Task: estimate the r2SCAN on HSE06 geometries result for Cr on Si's site in β-Si3N4 [P63/m] (charge -2, spin 2, about Cs symmetry, nucleus: N with 2 Si at 1.64 Å and 1 Cr at 2.00 Å, 2.0 Å from the atom with the most spin, mean of 2 alike) (remark: in a test radical the isotropic part was over 25% off the all-electron value).
Answer: isotropic part of the nitrogen-14 hyperfine tensor -0.55 MHz and ¹⁴N anisotropic hyperfine constant b (A∥ = a + 2b) -0.30 MHz

Q: What does r²SCAN give for cubic SiC (3C, F-43m) with 3.12% of the carbon atoms replaced by aluminum (1.5×10²¹ cm⁻³) (periodic dopants in charge state q = 0, undoped lattice parameters from r2SCAN, w/o SOC) (remark: not checked against measurements; the valence band edge is ill-defined)?
A: The calculated mean energy of the second-lowest majority-spin impurity band in the gap (above the valence band edge) is 1.01 eV, the calculated bottom of the second-lowest majority-spin impurity band in the gap (above the valence band edge) is 0.91 eV, the calculated top of the second-lowest majority-spin impurity band in the gap (above the valence band edge) is 1.18 eV, the filling of the second-lowest majority-spin impurity band in the gap is 100 %, the share on Al of the second-lowest majority-spin impurity band in the gap is 19 % and the contribution of the neighbors of Al to the second-lowest majority-spin impurity band in the gap is 28 %.

Q: What does CCSD(T)//PBE0-D3(BJ) give for the gas-phase reaction Ba(NMe2)2 → BaH(NMe2) + MeN=CH2 (remark: not checked against measurements; the saddle lies below the separated products)?
A: The ΔH^‡(298 K), single step is 101.2 kJ mol⁻¹.

Q: What does HSE06-D3(BJ)//r2SCAN+rVV10 give for the reaction SiH2Cl2(g) + H* → SiHCl2* + H2(g) (exchange with a surface group; the two bonds swap partners) at a surface Ge atom on H-covered Ge(001)-2×1 (2.56 nm² cell) (remark: not checked against measurements; a lower path may exist)?
A: The activation barrier from the adsorbed state is 2.13 eV, the ΔETS with reactants at infinite separation as reference is 1.74 eV, the reverse barrier from the adsorbed products is 2.42 eV and the energetic span δE, max(Ej − Ei) with state j after state i, desorption included is 2.13 eV.

Task: estimate the HSE06 result for interstitial H in amorphous In-Ga-Zn oxide (In:Ga:Zn = 3:1:2) (168-atom sample no. 2) (remark: a learned potential made the glass; not checked against measurements; the RPA puts such levels lower in energy).
Answer: level depth EC − ε(+1/-1) with each charge at its own most stable site (charge -1 limited to the hydride form) -1.04 eV and E_CBM − ε(+1/-1), each charge state in its own ground-state site -0.85 eV

Q: What does r2SCAN-D4/SMD//B3LYP-D4 give for the reaction in water in which HF, acting with acetic acid, cleaves the Si–O bond of a Si(OSiH3)2F-OSiH3 cluster used to model SiO2 (microsolvated by 3 additional H2O, c(preassociated etchant) = 1 mol/L, associative path) (remark: this method missed its lab check; in ωB97M-V/SMD it lies below a neighboring minimum, so is no barrier from that side)?
A: The G_rel of the 2nd TS (H transfer, 25 °C, reference: reactants at infinite separation) is 31.7 kJ mol⁻¹ and the Gibbs free energy of TS3 (Si-O bond cleavage) relative to the separated reactants at 25 °C is 42.1 kJ mol⁻¹.

Task: estimate the HSE06-D3(BJ)//r2SCAN+rVV10 result for the reaction [C4H9O3P]H* + Hf(OtBu)4 → [C4H9O3P]Hf(OtBu)3* + tBuOH (Hf(OtBu)4 = tetrakis(tert-butoxo)hafnium) at a full inhibitor layer of butylphosphonic acid (bound by BuPO3H2 + OH* → PC4H10O3* + H2O; 3.3 per nm²), less one molecule per cell, on a-HfO2 with a surface OH coverage of 6.7 per nm² (surface cell area 1.19 nm²) (remark: not checked against measurements; crowded by its periodic images; one patch of a glass that a learned potential made).
Answer: Ea from the adsorbed state 0.84 eV

Q: What does r²SCAN give for an O vacancy in amorphous In-Ga-Zn oxide (In:Ga:Zn = 3:1:1) (mean over O sites bonded to 3 In + 1 Ga) (remark: a learned potential made the glass; not checked against measurements)?
A: The relative site energy versus the average O site (q = +2) is 0.08 eV.

Task: estimate the HSE06 on r2SCAN+rVV10 geometries result for an anatase cell of 16 TiO2 units in which aluminum replaces 1 of the titanium atoms and fluorine replaces 1 of the oxygen atoms (stress-free, lowest-energy arrangement identified) (remark: the same calculation in r2SCAN+rVV10 missed its lab check; these methods wrongly put other TiO2 phases below rutile).
Answer: ΔE vs. rutile -72.3 meV per formula unit

Q: What does B2GP-PLYP-D3(BJ)//ωB97X-D3(BJ) give for F⁻ formation from gaseous GaHF2 by electron-induced ion-pair dissociation, leaving GaHF⁺ (remark: not checked against measurements)?
A: The thermochemical reaction threshold ΔE(0 K) is 10.01 eV.

Q: What does harmonic transition-state theory on RPBE//rev-vdW-DF2 give for the reaction CH3NC(CH3)NCH* + O* → CH3NC(CH3)NC* + OH* on Ru(10-15)?
A: The log₁₀(k1/s⁻¹), forward step, per site with θ = 1 for each adsorbed reactant, T = 200 °C is 2.4, the log₁₀(k1/s⁻¹), forward step, per site with θ = 1 for each adsorbed reactant, T = 300 °C is 4.4, the log₁₀(k1/s⁻¹), forward step, per site with θ = 1 for each adsorbed reactant, T = 400 °C is 5.8 and the log10 of the site-normalized backward rate constant in s⁻¹ at unit coverages, 300 °C is 0.9.

Q: What does ωB97M-V/SMD//B3LYP-D4 give for oxidation by aqueous HO2⁻ of the Ge–Ge bond in germanium modeled as a GeF3–GeH3 cluster (3 more waters included explicitly, 1 mol dm⁻³ etchant, oxidation proceeds stepwise) (remark: this method missed its lab check; probably too high, as this functional overestimates saddles with a long O-O bond; ωB97M-V's barriers for Ge and SiGe are far above those from measured etch rates)?
A: The maximum Gibbs energy rise from the reactants or any minimum to a later transition state at 25 °C is 91.4 kJ mol⁻¹ and the base-10 logarithm of the per-bond Eyring rate in s⁻¹ at 25 °C and an etchant concentration of 1 mol L⁻¹ is -3.2.

Q: What does TASK on r2SCAN geometries give for heavily germanium-doped β-Ga2O3 (C2/m) with dopants occupying 4.17% of the gallium sites (1.6×10²¹ atoms/cm³) (neutral dopants periodically arranged on Cs sites with 4-fold oxygen coordination, undoped lattice constants from r2SCAN, SOC omitted) (remark: not checked against measurements; another form is close in energy, and other methods may prefer it)?
A: The cell volume times rms matrix element of the dopant potential between conduction states separated by 0.67 Å⁻¹ and lying 1.21 eV from the band edge is 82 eV Å³.

Task: estimate the ωB97M-V//ωB97X-D3(BJ) result for the gas-phase dissociative ionization e⁻ + Ru(OMe)3 → Ru(OMe)2⁺ + OCH3 + 2 e⁻ (remark: not checked against measurements; a ground state's spin is unsure).
Answer: thermochemical reaction threshold ΔE(0 K) 10.45 eV

Q: What does r2SCAN ΔSCF on r2SCAN+rVV10 geometries give for a C atom (bonded to 3 H and N; one of 6 alike) of gaseous tris(dimethylamido)(methyl)tin (SnMe(NMe2)3) (isolated molecule)?
A: The carbon 1s ionisation energy referred to the vacuum level and calibrated against one measured line is 290.85 eV, the C 1s XPS peak shift in binding energy, referenced to C with 4 bonded H neighbours in CH4 vapour is 0.01 eV, the initial-state contribution to the carbon 1s chemical shift from carbon with 4 bonded hydrogen neighbours in CH4 vapour is 0.87 eV and the C 1s core-level shift minus its initial-state part, relative to C bonded to 4 H in gas-phase CH4 is -0.86 eV.

Q: What does r²SCAN give for a Ga atom (bonded to 5 O at 1.83 to 2.19 Å) in am-Ga2O3 (defect-free, melt-quenched sample 3) (remark: such values missed their lab check; a learned potential made the glass)?
A: The C_Q(⁷¹Ga) is 17.2 MHz and the quadrupole asymmetry parameter η is 0.15.

Task: estimate the scalar-relativistic Hartree-Fock result for an isolated Rb⁰–In⁰ atom pair (lowest-energy electronic solution found, head-on encounter, energy as ECM) (remark: not checked against measurements).
Answer: turning-point distance for a collision energy of 1 eV 2.676 Å, turning-point distance for a collision energy of 3 eV 2.310 Å, turning-point distance for a collision energy of 10 eV 1.896 Å, turning-point distance for a collision energy of 30 eV 1.546 Å, turning-point distance for a collision energy of 100 eV 1.199 Å and turning-point distance for a collision energy of 300 eV 0.932 Å

Q: What does harmonic transition-state theory on rev-vdW-DF2 give for the reaction CH3C(C)CH2* → CH2CC* + CH3* on Al-terminated RuAl(100) (remark: this method missed its lab check on barriers; a stray imaginary mode, so a lower structure may lie near)?
A: The lg(k_fwd/s⁻¹) at 200 °C is -1.1, the lg(k_fwd/s⁻¹) at 300 °C is 1.4, the lg(k_fwd/s⁻¹) at 400 °C is 3.2 and the log10 of the site-normalized backward rate constant in s⁻¹ at unit coverages, 300 °C is 3.0.

Task: estimate the rev-vdW-DF2 result for 4-layer MoS2 with mixed 3R/2H stacking (AbA BcB CbC AcA) (stacking written from the bottom layer up, anion sites capitalized) (remark: not checked against measurements).
Answer: cell parameter a (kept at the isolated-layer value) 3.163 Å, per-interface interlayer cohesive energy 22.70 meV/Å², electrostatic potential of the top vacuum region relative to the bottom one 0.0 mV and out-of-plane 2D polarization (positive upward) 0.000 pC/m

Q: What does r2SCAN+rVV10 give for 4-layer WSe2 with AbA BcB CbC BcB stacking (stacking written from the bottom layer up, anion sites capitalized)?
A: The van der Waals gap between the facing atomic planes of layers 1 and 2 from the bottom is 3.274 Å, the van der Waals gap between the facing atomic planes of layers 2 and 3 from the bottom is 3.256 Å and the van der Waals gap between the facing atomic planes of layers 3 and 4 from the bottom is 3.259 Å.

Task: estimate the B2GP-PLYP-D3(BJ)//ωB97X-D3(BJ) result for the gas-phase dissociative ionization e⁻ + BaI2 → BaI + I⁺ + 2 e⁻ (remark: not checked against measurements).
Answer: thermochemical reaction threshold ΔE(0 K) 13.92 eV

Q: What does PBEsol + Boltzmann transport with a constant mean free path give for Li4Sr3Sb4 [Immm] (r2SCAN structure, axes a < b < c) (remark: the same calculation in r2SCAN missed its lab check; without dispersion, so weakly bound layers or chains may lie too far apart; so anisotropic that a polycrystal's value can lie far from the mean)?
A: The apparent carrier concentration from the magnitude of the mean Hall coefficient at 295 K is 0.0956 ×10²² cm⁻³ and the Hall mobility per nm of mean free path at 295 K is 7.43 cm²/Vs.

Task: estimate the ωB97M-V/SMD//B3LYP-D4 result for the aqueous cleavage of the Si-N bond of Si(NH2)3-NHSi(NH2)3 (a cluster model of silicon nitride) by HF with H3O⁺ (3 further explicit waters, etchant at 1 mol/L, its parts already together, associative path) (remark: this method missed its lab check).
Answer: Gibbs free energy of the third intermediate (adduct) relative to the separated reactants at 25 °C -101.5 kJ mol⁻¹, Gibbs free energy change at 25 °C from the separated reactants to transition state 4 (H-transfer step) -95.5 kJ mol⁻¹, ΔG_IM4 relative to the sum of the isolated reactants (adduct, T = 25 °C) -127.2 kJ mol⁻¹, free energy of the fifth transition state (hydrogen transfer) with respect to the isolated reactants at 25 °C -121.0 kJ mol⁻¹, ΔG(INT5, adduct) at 25 °C relative to separated reactants -164.6 kJ mol⁻¹ and free-energy change for forming the sixth intermediate (adduct) from the separated reactants at 25 °C -123.5 kJ mol⁻¹

Task: estimate the RPBE//rev-vdW-DF2 result for Si2* on Si-terminated CoSi2(111) (remark: the same calculation in rev-vdW-DF2 missed its lab check).
Answer: formation energy relative to SiH4(g) and H2(g) 0.17 eV